Simulation summary

Formula & Symmetry & Case & Functional & Minimum Ar-Al distance [Å] & Minimum Ar-Ti distance [Å] & off-center displacement of Ar from the vacancy at the nearest ideal Al site [Å] & Argon hopping distance [Å] \\
\hline
tetragonal titanium trialuminide & I4/mmm, tetragonal & Ar_i migration, at the highest saddle point of the 3D migration path, Ar with 3 Al and 2 Ti neighbors and host Al off-site, while at the energy minimum Ar displaces one Al and sits on its site & DFT-r2SCAN & 2.17 & 2.33 & 1.22 & 1.31 \\